[DD-PBE0 on HSE06 geometries] 4H-silicon carbide, V_Si–P_Si complex, 4H polytype, charge -2, spin 1/2, on the hexagonal site of Si and the quasi-cubic site of Si, about C1 symmetry, nucleus: C with 4 Si at 1.87 to 1.91 Å, 2.93 Å from the atom with the most spin: isotropic ¹³C hyperfine coupling a = 15.5 MHz, axial ¹³C hyperfine coupling b (A∥ = a + 2b) = 3.23 MHz, net spin on the atom (in its Voronoi cell) = 0.030 electrons